Q: What does MACE-MPA-0 (machine-learned potential) give for NiZn₂Si (P6₃/mmc)?
A: The stiffness matrix element C44 is 44.22 GPa, the ν_VRH is 0.327, the vL (polycrystal) is 5.499 km s⁻¹, the transverse elastic wave velocity in the polycrystal is 2.791 km s⁻¹ and the Debye temperature ΘD from the average sound velocity is 389.9 K.

Q: What does PET-OMAD-S (machine-learned potential) give for Cu₄Cd (I4/m)?
A: The stiffness matrix element C44 is 68.14 GPa, the ν_VRH is 0.375, the vL (polycrystal) is 4.371 km s⁻¹, the transverse elastic wave velocity in the polycrystal is 1.956 km s⁻¹ and the Debye temperature ΘD from the average sound velocity is 279.9 K.

Q: What does PET-OMat-S (machine-learned potential) give for Ir₂FeTa (I4̄m2) (remark: not the ground state)?
A: The stiffness matrix element C44 is 152.4 GPa, the ν_VRH is 0.237, the vL (polycrystal) is 4.528 km s⁻¹, the transverse elastic wave velocity in the polycrystal is 2.658 km s⁻¹ and the Debye temperature ΘD from the average sound velocity is 359.7 K.

Task: estimate the SevenNet-l3i5 (machine-learned potential) result for CaLi₂OSe (P4/mmm).
Answer: stiffness matrix element C44 32.15 GPa, ν_VRH 0.249, vL (polycrystal) 5.902 km s⁻¹, transverse elastic wave velocity in the polycrystal 3.411 km s⁻¹ and Debye temperature ΘD from the average sound velocity 449.2 K

Q: What does PET-MAD-S 1.6 (machine-learned potential) give for Mg₄GeS₅ (I4)?
A: The stiffness matrix element C44 is 45.06 GPa, the ν_VRH is 0.228, the vL (polycrystal) is 6.810 km s⁻¹, the transverse elastic wave velocity in the polycrystal is 4.042 km s⁻¹ and the Debye temperature ΘD from the average sound velocity is 505.2 K.

Q: What does PET-OMat-S (machine-learned potential) give for SnNbTa (I4mm)?
A: The stiffness matrix element C44 is 90.85 GPa, the ν_VRH is 0.285, the vL (polycrystal) is 4.768 km s⁻¹, the transverse elastic wave velocity in the polycrystal is 2.616 km s⁻¹ and the Debye temperature ΘD from the average sound velocity is 323.5 K.

Q: What does GFN1-xTB (tight binding) give for ordered AlP₀.₅As₀.₅ (R3̄m)?
A: The stiffness matrix element C44 is 19.04 GPa, the ν_VRH is 0.311, the Vickers hardness HV from an empirical formula is 3.468 GPa, the vL (polycrystal) is 5.388 km s⁻¹, the transverse elastic wave velocity in the polycrystal is 2.821 km s⁻¹ and the Debye temperature ΘD from the average sound velocity is 330.4 K.

Task: estimate the PET-OMat-S (machine-learned potential) result for Pd₅MnP (P4/mmm).
Answer: stiffness matrix element C44 53.57 GPa, ν_VRH 0.333, vL (polycrystal) 4.828 km s⁻¹, transverse elastic wave velocity in the polycrystal 2.414 km s⁻¹ and Debye temperature ΘD from the average sound velocity 325.6 K

Q: What does MACE-MPA-0 (machine-learned potential) give for Bi₄Ga₄CdTe (R3m)?
A: The stiffness matrix element C44 is 12.68 GPa, the ν_VRH is 0.327, the vL (polycrystal) is 2.986 km s⁻¹, the transverse elastic wave velocity in the polycrystal is 1.515 km s⁻¹ and the Debye temperature ΘD from the average sound velocity is 157.2 K.

Q: What does Stillinger-Weber (force field) give for ordered HgS₀.₇₅Te₀.₂₅ (R3m)?
A: The stiffness matrix element C44 is 18.52 GPa, the ν_VRH is 0.355, the vL (polycrystal) is 3.280 km s⁻¹, the transverse elastic wave velocity in the polycrystal is 1.554 km s⁻¹ and the Debye temperature ΘD from the average sound velocity is 173.7 K.

Task: estimate the DFT-PBEsol result for RhNaCs₂Cl₆ (Fm3̄m).
Answer: stiffness matrix element C44 11.66 GPa, ν_VRH 0.268, vL (polycrystal) 3.284 km s⁻¹, transverse elastic wave velocity in the polycrystal 1.849 km s⁻¹ and Debye temperature ΘD from the average sound velocity 205.4 K

Task: estimate the MACE-MPA-0 (machine-learned potential) result for SrBaSe₂O₈ (P3̄m1).
Answer: stiffness matrix element C44 23.43 GPa, frequency of the highest optical mode at Γ in the computed cell 844.8 1/cm, ν_VRH 0.331, vL (polycrystal) 4.484 km s⁻¹, transverse elastic wave velocity in the polycrystal 2.255 km s⁻¹ and Debye temperature ΘD from the average sound velocity 280.6 K

Task: estimate the DFT-PBEsol result for LiYRhSb (F-43m).
Answer: stiffness matrix element C44 69.17 GPa, ν_VRH 0.276, vL (polycrystal) 4.920 km s⁻¹, transverse elastic wave velocity in the polycrystal 2.735 km s⁻¹ and Debye temperature ΘD from the average sound velocity 348.3 K

Task: estimate the PET-OMAD-S (machine-learned potential) result for ordered BaS₀.₅Te₀.₅ (R3̄m).
Answer: stiffness matrix element C44 29.49 GPa, ν_VRH 0.266, vL (polycrystal) 3.592 km s⁻¹, transverse elastic wave velocity in the polycrystal 2.029 km s⁻¹ and Debye temperature ΘD from the average sound velocity 202.5 K

Task: estimate the PET-OMat-S (machine-learned potential) result for Nb₂Ge₃ (I4/mmm).
Answer: stiffness matrix element C44 55.71 GPa, ν_VRH 0.301, vL (polycrystal) 5.179 km s⁻¹, transverse elastic wave velocity in the polycrystal 2.761 km s⁻¹ and Debye temperature ΘD from the average sound velocity 358.4 K

Task: estimate the PET-OMAD-S (machine-learned potential) result for SnPt₂La (R3̄m).
Answer: stiffness matrix element C44 19.83 GPa, ν_VRH 0.367, vL (polycrystal) 3.376 km s⁻¹, transverse elastic wave velocity in the polycrystal 1.545 km s⁻¹ and Debye temperature ΘD from the average sound velocity 184.6 K

Task: estimate the PET-OMat-S (machine-learned potential) result for RuRh2Al3 (P4/mmm).
Answer: stiffness matrix element C44 107.7 GPa, ν_VRH 0.258, vL (polycrystal) 6.530 km s⁻¹, transverse elastic wave velocity in the polycrystal 3.730 km s⁻¹ and Debye temperature ΘD from the average sound velocity 518.1 K

Q: What does PET-MAD-S 1.6 (machine-learned potential) give for SrCd₄O₅ (I4/m)?
A: The stiffness matrix element C44 is 50.68 GPa, the ν_VRH is 0.313, the vL (polycrystal) is 5.139 km s⁻¹, the transverse elastic wave velocity in the polycrystal is 2.682 km s⁻¹ and the Debye temperature ΘD from the average sound velocity is 372.7 K.

Task: estimate the PET-OMAD-S (machine-learned potential) result for δ-WN (P-6m2).
Answer: stiffness matrix element C44 76.79 GPa, ν_VRH 0.354, vL (polycrystal) 5.635 km s⁻¹, transverse elastic wave velocity in the polycrystal 2.680 km s⁻¹ and Debye temperature ΘD from the average sound velocity 415.2 K

Task: estimate the SevenNet-l3i5 (machine-learned potential) result for NbTiC (I4₁md).
Answer: stiffness matrix element C44 69.26 GPa, ν_VRH 0.305, vL (polycrystal) 5.852 km s⁻¹, transverse elastic wave velocity in the polycrystal 3.100 km s⁻¹ and Debye temperature ΘD from the average sound velocity 429.7 K

Q: What does MACE-MPA-0 (machine-learned potential) give for Zn₂PdCoN (P4/mmm)?
A: The stiffness matrix element C44 is 36.45 GPa, the ν_VRH is 0.378, the vL (polycrystal) is 4.687 km s⁻¹, the transverse elastic wave velocity in the polycrystal is 2.075 km s⁻¹ and the Debye temperature ΘD from the average sound velocity is 300.8 K.

Task: estimate the MACE-MPA-0 (machine-learned potential) result for Al₄NiRh₃ (P4/mmm).
Answer: stiffness matrix element C44 111.1 GPa, ν_VRH 0.288, vL (polycrystal) 6.522 km s⁻¹, transverse elastic wave velocity in the polycrystal 3.556 km s⁻¹ and Debye temperature ΘD from the average sound velocity 499.9 K

Q: What does PET-OMat-S+D3(BJ) (machine-learned potential) give for BeZn7S5Se3 (P3m1)?
A: The stiffness matrix element C44 is 28.52 GPa, the ν_VRH is 0.301, the vL (polycrystal) is 5.083 km s⁻¹, the transverse elastic wave velocity in the polycrystal is 2.711 km s⁻¹ and the Debye temperature ΘD from the average sound velocity is 332.8 K.

Task: estimate the PET-OMAD-S (machine-learned potential) result for PbCdSSe (P3m1).
Answer: stiffness matrix element C44 15.49 GPa, ν_VRH 0.338, vL (polycrystal) 3.217 km s⁻¹, transverse elastic wave velocity in the polycrystal 1.591 km s⁻¹ and Debye temperature ΘD from the average sound velocity 176.1 K